First-principles data

According to r2SCAN+rVV10, Cs2Pd3Te4 in Fmmm has a theoretical lowest direct bandgap of 0.88 eV and a theoretical band-gap energy (incl. SOC) of 0.70 eV.
According to r²SCAN, SrNiN in Pnma has a bulk modulus B_0 of 75 GPa.
According to r²SCAN, Ba2Ta2O7 in C2/m has a Ba-site V_zz of 8.90 ×10²¹ V/m², an EFG asymmetry (Ba) of 0.57, a modulus of the barium nuclear quadrupole coupling e²Qq/h of 50.8 MHz, a highest pure quadrupole resonance frequency of barium of 26.7 MHz, a Ta-site V_zz of 14.4 ×10²¹ V/m² and an EFG asymmetry (Ta) of 0.17.
According to r2SCAN+rVV10, C5H9N2O8Sm in C2221 has a mean N Bader volume of 17.8 Å3, a mean H Bader volume of 4.7 Å3, a mean Sm Bader volume of 14.7 Å3, a mean C Bader volume of 6.5 Å3 and a mean O Bader volume of 15.8 Å3.
According to r2SCAN+rVV10, AuInTe in P3m1 has an interband part of Im ε(ω) at a photon energy of 3 eV of 13 and an interband part of Im ε(ω) at a photon energy of 5 eV of 4.2.
At the r2SCAN+U shifted to the HSE06 gap level, KLiVF6 in C2 shows an E_onset (direct absorption, α = 1/μm) of 6.26 eV, a theoretical absorption onset relative to the band gap of 2.85 eV, an E_onset (direct absorption, α = 10/μm) of 6.60 eV, a direct absorption coefficient at 589 nm of 0.00 per μm and a photovoltaic efficiency limit of a 0.5 μm film from direct optical transitions of 0.3 %.
According to r²SCAN, AgScSnS3 in Pnma has an Ag-site V_zz of -7.83 ×10²¹ V/m², an EFG asymmetry (Ag) of 0.37, a Sc-site V_zz of 0.89 ×10²¹ V/m², an EFG asymmetry (Sc) of 0.76, a modulus of the scandium nuclear quadrupole coupling e²Qq/h of 4.74 MHz and a highest pure quadrupole resonance frequency of scandium of 0.953 MHz.
According to r2SCAN+rVV10, MgSb2Te4 in R-3m has a valence-band separation E_v1 − E_v2 of 0.76 eV.
At the r2SCAN+rVV10 level, RbInTe2 in I4/mcm shows an electron band mass of 0.32 m0.
At the r2SCAN+U+rVV10 level, Tl4VBr7 in C2/m shows a volume per atom of 32.0 A^3/atom.
At the HSE level, CuPdPt2O6 in Cmmm shows a theoretical lowest direct bandgap of 1.74 eV.
According to r²SCAN, ZrCu4Al in F-43m (remark: metallic, and in good metals electrons carry most of the heat) has an electronic thermal conductivity from the Wiedemann–Franz law at 300 K of 20 W/m-K, a K/μ of 3.13, a longitudinal elastic wave velocity (v_l) of 5.33 km s⁻¹, a speed of sound (transverse waves) of 2.52 km s⁻¹, an average acoustic velocity of 2.84 km s⁻¹, a Θ_D of 353 K and a minimum lattice thermal conductivity of 1.0 W/m-K.